Calculated properties

Q: What does r²SCAN give for an O atom (bonded to 2 In and 2 Zn; 3.80 Å from the defect) at an O vacancy holding one H (charge -1; as H on metal; the missing O was bonded to 3 In and 1 Zn; nearest metals Zn at 1.6 Å, In at 2.0 Å, In at 2.3 Å, In at 2.5 Å and Ga at 3.6 Å) in am-InGaZnO$_4$ (remark: such values missed their lab check; a learned potential made the glass; metals trap two of the electrons, and in HSE06 such forms are almost never as stable as charge +1)?
A: The C_Q(¹⁷O) is -1.37 MHz and the quadrupole asymmetry parameter η is 0.60.